Computed values

HSE06 gives the (11-20) facet of Al5P2Sb3 [R3m, no. 160] (6.2 Å slab) a computed lowest direct band-gap energy E_dir of 0.674 eV.
HSE06 gives the (110) surface of KTlCl2 [Fm-3m] (10.6 Å film) a computed lowest direct band-gap energy E_dir of 4.776 eV.